DFT results

Compound  Symmetry  Case  Method  Remark  Result  lab value
Pd2Ni2SiGe3  Pm  +2% biaxial strain in the (001) plane  r2SCAN meta-GGA  -  near-Fermi-level density of states (DOS, window half-width ≈ 0.2 eV) 0.285 states/eV per atom  -
NbSbBr  P3m1  +1% biaxial strain in the (0001) plane, other dimensions held  r²SCAN+rVV10  -  near-Fermi-level density of states (DOS, window half-width ≈ 0.2 eV) 0.708 states/eV per atom; average v_F 3.515 10⁵ m/s  -
TiVC₂  R3̄m  on the lattice of TiTaC2  WC  -  near-Fermi-level density of states (DOS, window half-width ≈ 0.2 eV) 0.458 states/eV per atom  -
Cr₂PAs  Pmn2₁  +2% uniaxial strain along [010]  DFT (PBE)  doubtful  near-Fermi-level density of states (DOS, window half-width ≈ 0.2 eV) 0.927 states/eV per atom; energy difference ΔE with respect to the unstrained lattice 2.320 meV per atom  -
PdNiZn₂  P4/mmm  -1.6% uniaxial strain along [110]  DFT (PBEsol)  -  near-Fermi-level density of states (DOS, window half-width ≈ 0.2 eV) 0.498 states/eV per atom; average v_F 5.251 10⁵ m/s  -
MnB2VO6  R-3  +2.25% shear strain between [11-20] and [1-100]  DFT (PBEsol)  -  near-Fermi-level density of states (DOS, window half-width ≈ 0.2 eV) 0.432 states/eV per atom; spin polarization near the Fermi level 100 %; maximum local spin moment 4.107 μ_B; energy difference ΔE with respect to the unstrained lattice 1.406 meV per atom; shear stress τ 2.261 GPa  -
PdPt2  P-3m1  -  DFT (PBEsol)  doubtful  near-Fermi-level density of states (DOS, window half-width ≈ 0.2 eV) 1.794 states/eV per atom  -
Li₂PtOsO₆  R3̄  -2% biaxial strain in the (0001) plane  DFT (PBE)  -  near-Fermi-level density of states (DOS, window half-width ≈ 0.2 eV) 0.415 states/eV per atom; energy difference ΔE with respect to the unstrained lattice 6.219 meV per atom; mean biaxial stress (tension positive) -4.574 GPa  -
CoFe  I4₁/amd  -  DFT-LDA  -  near-Fermi-level density of states (DOS, window half-width ≈ 0.2 eV) 1.565 states/eV per atom; average v_F 2.166 10⁵ m/s; spin polarization near the Fermi level -9.93 %; maximum local spin moment 2.325 μ_B  CoFe (ordered CsCl type, Pm-3m): ordered moment = 3.05 μB (for Fe, approximate)
MgNb3  Pm-3n  -  DFT (PBE)  -  near-Fermi-level density of states (DOS, window half-width ≈ 0.2 eV) 1.502 states/eV per atom  -
Cd₂SeTe  R3̄m  -  r2SCAN meta-GGA  -  near-Fermi-level density of states (DOS, window half-width ≈ 0.2 eV) 0.217 states/eV per atom; average v_F 4.569 10⁵ m/s  -
C15b ZrNi₅  -  +2.4% biaxial strain in the (111) plane, other dimensions held  DFT (PBE)  -  near-Fermi-level density of states (DOS, window half-width ≈ 0.2 eV) 1.217 states/eV per atom; spin polarization near the Fermi level -30.02 %; maximum local spin moment 0.332 μ_B; energy difference ΔE with respect to the unstrained lattice 17.26 meV per atom; mean biaxial stress (tension positive) 8.853 GPa  -
Ti₂CoCu  P4/mmm  -1% biaxial strain in the (100) plane  DFT (PBE)  -  near-Fermi-level density of states (DOS, window half-width ≈ 0.2 eV) 1.221 states/eV per atom; spin polarization near the Fermi level 7.42 %; maximum local spin moment 0.777 μ_B; energy difference ΔE with respect to the unstrained lattice 1.343 meV per atom; mean biaxial stress (tension positive) -1.376 GPa  -
C15 HfNi₂  Fd3̄m  -  r2SCAN meta-GGA  -  near-Fermi-level density of states (DOS, window half-width ≈ 0.2 eV) 0.560 states/eV per atom  -
rhombohedral Sb  R3̄m  -1.2% uniaxial strain along [0001]  DFT (PBE)  doubtful: the k-mesh, or the interpolation on it, may be too coarse  near-Fermi-level density of states (DOS, window half-width ≈ 0.2 eV) 0.059 states/eV per atom  -
FeCoNiAl  P4mm  -  DFT (PBEsol)  -  near-Fermi-level density of states (DOS, window half-width ≈ 0.2 eV) 0.917 states/eV per atom; average v_F 2.302 10⁵ m/s; spin polarization near the Fermi level -59.81 %; maximum local spin moment 2.752 μ_B  -
Sr₂HfRuO₆  I4/m  +2.4% uniaxial strain along [100], other dimensions held  RPBE  -  near-Fermi-level density of states (DOS, window half-width ≈ 0.2 eV) 0.297 states/eV per atom; spin polarization near the Fermi level -99.42 %; maximum local spin moment 1.380 μ_B; energy difference ΔE with respect to the unstrained lattice 5.727 meV per atom; uniaxial stress (tension positive) 5.537 GPa  -
NbWCN  P3m1  +2.25% biaxial strain in the (0001) plane  DFT-LDA  -  near-Fermi-level density of states (DOS, window half-width ≈ 0.2 eV) 0.179 states/eV per atom; average v_F 3.095 10⁵ m/s  -
PbInNH₂  P6̄m2  on the lattice of CaInNH2  TPSS  doubtful  near-Fermi-level density of states (DOS, window half-width ≈ 0.2 eV) 0.123 states/eV per atom  -
AgZn  P6̄m2  -  DFT-LDA  -  near-Fermi-level density of states (DOS, window half-width ≈ 0.2 eV) 0.296 states/eV per atom; average v_F 11.50 10⁵ m/s; relative energy E_rel vs. the CsCl-type polymorph 13.18 meV per atom; Voigt–Reuss–Hill shear modulus 37.86 GPa; Hill Young's modulus E_H 103.0 GPa; Voigt-Reuss-Hill Poisson ratio ν_VRH 0.360  -
BaAlSi  P6̄m2  -1.5% biaxial strain in the (0001) plane, other dimensions held  AM05  -  near-Fermi-level density of states (DOS, window half-width ≈ 0.2 eV) 0.585 states/eV per atom; average v_F 4.133 10⁵ m/s; energy difference ΔE with respect to the unstrained lattice 6.248 meV per atom; mean biaxial stress (tension positive) -2.522 GPa  -
CrVBi₂  P3̄m1  +1.6% biaxial strain in the (0001) plane  SCAN  -  near-Fermi-level density of states (DOS, window half-width ≈ 0.2 eV) 0.500 states/eV per atom; average v_F 3.169 10⁵ m/s; spin polarization near the Fermi level 65.28 %; maximum local spin moment 3.281 μ_B  -
MoAg₆  Fm3̄m  -1.5% uniaxial strain along [111], other dimensions held  DFT (PBEsol)  -  near-Fermi-level density of states (DOS, window half-width ≈ 0.2 eV) 0.512 states/eV per atom; spin polarization near the Fermi level -7.35 %; maximum local spin moment 2.297 μ_B; energy difference ΔE with respect to the unstrained lattice 1.918 meV per atom; uniaxial stress (tension positive) -2.263 GPa  -
Ti₂Ru₄PtAl₃  R3m  +1.5% uniaxial strain along [0001]  DFT (PBE)  -  near-Fermi-level density of states (DOS, window half-width ≈ 0.2 eV) 0.356 states/eV per atom; energy difference ΔE with respect to the unstrained lattice 2.496 meV per atom; uniaxial stress (tension positive) 3.877 GPa  -